DFT results

At the optB88-vdW//rev-vdW-DF2 level, Rh(CH2CHCH2)(CO)2* → Rh(CH2CHCH2)(CO)* + CO* on Rh(211) with 7.5 CO/nm² preadsorbed (1.07 nm² cell) (remark: the same calculation in rev-vdW-DF2 missed its lab check on clean surfaces' barriers; the layer rearranges into a higher form than its reference, and a lower one may exist) shows a forward barrier E_a,fwd, referenced to the adsorbed reactant of 0.60 eV.
At the r²SCAN+rVV10//rev-vdW-DF2 level, CNH2* → NH2* + C* on Al/Ru-terminated RuAl(110) (remark: the same calculation in rev-vdW-DF2 missed its lab check; the slab's lower magnetic state isn't used) shows a forward barrier E_a,fwd, referenced to the adsorbed reactant of 1.29 eV.
At the optB88-vdW//rev-vdW-DF2 level, WI2* → WI* + I* on W(110) (remark: the same calculation in rev-vdW-DF2 missed its lab check; a bond is so stretched that an adsorbate may be little more than its pieces; the barrier may be too low, as DFT didn't follow the whole path; the top lies below the separated reactants or products) shows a forward barrier E_a,fwd, referenced to the adsorbed reactant of 0.11 eV.
At the optB88-vdW//rev-vdW-DF2 level, Cl loss from SiClOCH3* to give SiOCH3* and Cl* on the Si-terminated (210) facet of HfSi (axis convention b < c < a) (remark: the same calculation in rev-vdW-DF2 missed its lab check) shows a forward barrier E_a,fwd, referenced to the adsorbed reactant of 0.03 eV.
According to rev-vdW-DF2, the reaction CH3OH* → CH3* + OH* on Ru(0001) precovered with 1.3 cod per nm² (1.59 nm² cell, cod: 1,5-cyclooctadiene) (remark: this method missed its lab check on clean surfaces' barriers) has a forward barrier E_a,fwd, referenced to the adsorbed reactant of 1.56 eV, an activation barrier for the back reaction starting from separately adsorbed products of 2.28 eV and a transition-state level on the energy profile, with the gas-phase reactant as zero of 0.95 eV.
At the rev-vdW-DF2 level, the reaction Hf(N(CH3)2)3(NH2)* → Hf(HN(CH3)2)(N(CH3)2)2(NH)* on Hf/N-terminated HfN(100) (remark: this method missed its lab check) shows a forward barrier E_a,fwd, referenced to the adsorbed reactant of 1.48 eV.
At the optB88-vdW//rev-vdW-DF2 level, the reaction BN(C(CH3)(NCH3))(CH3)* → Me-amd* + B* on Co(0001) (Me-amd: N,N'-dimethylacetamidinate) (remark: the same calculation in rev-vdW-DF2 missed its lab check) shows a forward barrier E_a,fwd, referenced to the adsorbed reactant of 1.55 eV.
At the rev-vdW-DF2 level, cleavage of the AlH–dmap bond of adsorbed AlH(dmap) on the Al-terminated (100) surface of NiAl (dmap: 1-dimethylamino-2-propoxide) (remark: this method missed its lab check) shows a forward barrier E_a,fwd, referenced to the adsorbed reactant of 1.23 eV.